First-principles data

Crystal & Symmetry & Method & Remark & Energy of formation [eV/atom] & experimental value \\
\hline
Zr2NiAu3 & P4mm & MACE-MPA-0 (machine-learned potential) & - & -0.53 & - \\
TaPt2 & #71 & DFT-PBEsol & - & -0.77 & - \\
C6H10Cl4N4Pd & #2 & MACE-MPA-0 (machine-learned potential) & doubtful: it includes the strain energy of another functional's geometry & -0.24 & - \\
WCu7 & #139 & DFT-PBEsol & - & 0.23 & - \\
Zr2Co6B & Fm-3m & DFT-PBEsol & - & -0.42 & - \\
Pb6SiO8 & F-43m & MACE-MPA-0 (machine-learned potential) & - & -1.62 & - \\
Cs2ScAgCl6 & #225 & hybrid DFT (HSE06) & - & -1.95 & - \\
NbW2Te6 & #8 & BEEF-vdW & doubtful: it includes the strain energy of another functional's geometry & -0.13 & - \\
Sn2Zn3Se2Te3 & #12 & DFT (LDA) & doubtful: it includes the strain energy of another functional's geometry & -0.24 & - \\
LaIrSbO6 & #149 & vdW-DF2 & doubtful: it includes the strain energy of another functional's geometry & -1.96 & - \\
CrZrTaC3 & #44 & SevenNet-0 (machine-learned potential) & - & -0.39 & - \\
In2ScAl5N8 & #8 & DFT-PBEsol & - & -1.06 & - \\
Zr2Rh4NiPd & #65 & DFT (r2SCAN) & doubtful: it includes the strain energy of another functional's geometry & -0.69 & - \\
Ca2BO3F & #167 & hybrid DFT (HSE06) & - & -3.08 & - \\
Ga4AlB3Sb8 & #25 & BLYP & doubtful: it includes the strain energy of another functional's geometry & 0.14 & - \\
Ru2N & #141 & DFT-PBEsol & - & 0.41 & - \\
MgZn5SiO8 & Immm & TM & doubtful: it includes the strain energy of another functional's geometry & -1.87 & - \\
Nb2V2Pt & #10 & revTPSS & doubtful: it includes the strain energy of another functional's geometry & -0.17 & - \\
caesium hexafluoroaluminate & #225 & MS2 & doubtful: it includes the strain energy of another functional's geometry & -3.17 & - \\
Ni3Zn2PtCu9 & #8 & hybrid DFT (HSE06) & doubtful: it includes the strain energy of another functional's geometry & -0.05 & - \\
germanium(II) selenide & #221 & hybrid DFT (HSE06) & - & 0.26 & GeSe (Pnma): formation enthalpy = -50.3 kJ/mol (298.15 K, fluorine combustion calorimetry) \\
Na2Li2RhO4 & C2/m & DFT (r2SCAN) & - & -1.57 & - \\
Ru4NiAl5 & #12 & DFT (LDA) & doubtful: it includes the strain energy of another functional's geometry & -0.68 & - \\
Cu7Sn3 & #12 & MACE-MPA-0 (machine-learned potential) & - & 0.07 & - \\
InAl3As3Sb & #38 & DFT-PBEsol & - & -0.28 & - \\
Cu6Sn2BiSb & P-6m2 & PET-OMAD-S (machine-learned potential) & - & 0.16 & - \\
C6H7NTe3 & #11 & rVV10 & - & 0.16 & - \\
ordered TiSe1.5Te0.5 & #156 & PET-OMat-S (machine-learned potential) & doubtful: it includes the strain energy of another functional's geometry & -0.90 & - \\
AgCd2AlTe4 & #121 & DFT (r2SCAN) & - & -0.50 & - \\
Y5Pt4 & #12 & DFT (r2SCAN) & - & -1.23 & - \\
Pr2ZnSi & P4/mmm & DFT (r2SCAN) & doubtful: the reference from which the result counts may be unsound & -0.62 & - \\
Ba4PtOI2 & #10 & DFT-PBEsol & - & -1.60 & - \\